Computed values

DD-r2SCANH predicts that Hf3Pt2SSe9 (space group P3m1) has a calculated minimum direct energy gap of 1.657 eV. r2SCAN+rVV10 gives MgYIr2Ga2 (space group P-3m1) an enthalpy of formation of -0.7 eV per atom. HISS predicts that TiMoGeC3 (space group P3m1) has an average volume per atom of 12 Å³/atom. HSE06 hybrid DFT predicts that BeCuAs (space group R-3m) has a calculated minimum direct energy gap of 2.085 eV.